First-principles data

Within r2SCAN meta-GGA, Ga1 H1 Y1 (#63) is found to have a ΔHf of -0.75 eV per atom.
H4 P1 Pd7 V3 (#47) was studied in DFT (PBEsol), where its maximum local magnetic moment equals 1.21 Bohr magnetons, its magnetic polarization J equals 0.20 T and its magnitude of the spin polarisation P at the Fermi energy equals 31 %.
Lu2 Pt1 Si1 (#225) was studied in r2SCAN, from the optical spectrum, where its intraband plasma frequency equals 5.28 eV.
Within r2SCAN meta-GGA, Na2 O3 Si1 (#36) is found to have an ε_inf of 2.33, a wavenumber of the softest optical phonon of 141 cm-1, a max. Gamma-point phonon frequency (incl. LO/TO splitting) of 1108 cm-1 and a 1/ε∞ − 1/ε_0 of 0.235.
Within r2SCAN meta-GGA, Ge1 Li4 O6 Ti1 (#8) is found to have a r2SCAN full-QHA average linear CTE at 300 K of 14.8 ppm/K and a percentage of the positive CTE contribution offset by negative-Grüneisen modes at 300 K (r2SCAN) of 0.0 %.
Within DD-r2SCANH with spin-orbit coupling, Cs1 P1 Si1 Te1 (#9) is found to have a computed energy gap of 2.52 eV.
PbLa2S4 (I-42d) was studied in r2SCAN meta-GGA, where its low-frequency dielectric constant equals 53.5.
KY(CN2)2 (R-3m) was studied in r2SCAN meta-GGA, where its highest Γ-point phonon frequency without LO–TO splitting equals 2242 cm-1, its position of the strongest Raman peak between 120 and 400 cm⁻¹ equals 136 cm-1, its Raman scattering efficiency of the strongest peak in the 120–400 cm⁻¹ range equals 327.4 10⁻⁹ per cm and steradian, its total Raman dS/dΩ (non-LO modes, 120–400 cm⁻¹) equals 609.0 10⁻⁹ per cm and steradian and its fraction of the full spectrum's integrated Raman intensity due to the strongest line from 120 to 400 cm⁻¹ equals 41 %.